1. tetragonal ordered AlTe0.5S0.5 (P4/mmm, tetragonal): DFT-r2SCAN (remark: doubtful) volume per atom 21.5 A^3/atom
2. cubic Rb2InBiI6 (Fm-3m, cubic): DFT-HSE06 optical absorption threshold at 10 per micron 1.668 eV, reflectance (589 nm) 30.31 %, refractive index at 589 nm 2.869, 589 nm extinction coefficient 1.224, refractive index at 193 nm 1.891, 193 nm extinction coefficient 0.459
3. orthorhombic ScMn2B6 (Immm, orthorhombic), spins alternating (110) planes: MS1 net magnetic moment μ 0.00 μB/atom
4. rhombohedral ZnCoCr3AlSe8 (R3m, rhombohedral): DFT-r2SCAN (remark: not the ground state) net magnetic moment μ 0.86 μB/atom
5. ScCuSe2 (R-3m): DFT-PBEsol second-order elastic constant C44 -0.59 GPa
6. cubic MgScRhPt (F-43m, cubic): PET-MAD-S 1.6 (machine-learned potential) heat of formation -1.02 eV per atom
7. monoclinic ZrMo2Se4Te2 (Cm, monoclinic): DFT (LDA) (remark: doubtful: it includes the strain energy of another functional's geometry) heat of formation -0.67 eV per atom
8. tetragonal Mo2V2FeCoGa2 (P-4m2, tetragonal): PBEsol+DMFT long-time d-shell moment in the paramagnet (maximum over sites) 1.088 μ_B, max. instantaneous d moment 2.081 μ_B, mass enhancement factor 1.786
9. monoclinic Hf2CoGe (P21/m, monoclinic): DFT-HSE06 density of states within about 0.2 eV of the Fermi energy 0.602 states/eV per atom
10. trigonal ordered CoSe0.5S0.5 (P-3m1, trigonal): MACE-MPA-0 (machine-learned potential) heat of formation -0.18 eV per atom
11. hexagonal Nb6NiBi2 (P-62m, hexagonal): DFT-PBEsol volume per atom 18.6 A^3/atom
12. tetragonal UPt2Si2 (P4/nmm, tetragonal): AM05 net magnetic moment μ 0.39 μB/atom